r2SCAN on HSE06 geometries predicts that Tc_Si in quartz (silica) (P3221, No. 154) (charge -1, spin 2, about C2 symmetry, nucleus: Tc with 4 O at 1.93 to 1.97 Å, part of the defect and with the most spin) (remark: not checked against measurements) has a CQ(⁹⁹Tc) of -56.0 MHz.
DD-PBE0 on HSE06 geometries gives Tc_Mg in periclase (magnesium oxide) (charge +3, spin 1, about D4h symmetry, nucleus: Tc with 6 O at 1.93 to 2.01 Å, part of the defect and with the most spin) (remark: not checked against measurements) a CQ(⁹⁹Tc) of 36.2 MHz.